Computed values

* ZrO2 in the tetragonal P42/nmc structure with Sc replacing 6.25% of the cations, charge-balanced by vacancies on 1.56% of the O sites, clamped to the polar phase's (111) plane at -2% biaxial strain, in its own lowest orientation, one quasi-random Zr30Sc2O63 cell: r2SCAN+rVV10 volumetric mass density 5.983 g cm⁻³, effective polar vibrational mode frequency 212 cm^-1